compound  space group  case  theory  remark  result
tetragonal Ti4PdS8(110)  I-4m2  9.9 Å slab  GGA-PBEsol  -  surface energy γ 0.36 J/m^2
hexagonal CeNiZn(10-10)  P-62m  5.9 Å slab  PBEsol+SOC  -  DOS within ~0.2 eV of E_F 2.800 states/eV per atom; largest local magnetic moment (spin contribution) 0.735 μ_B; magnitude of the largest atomic orbital magnetic moment 0.776 μ_B
Ir4Ni  I4/m  (100) surface, 6.0 Å film  r²SCAN  -  theoretical VBM–CBM gap 0.00 eV
tetragonal Sc2Pd2Ag(100)  P4/mbm  11.0 Å slab  r²SCAN  doubtful  DOS within ~0.2 eV of E_F 0.653 states/eV per atom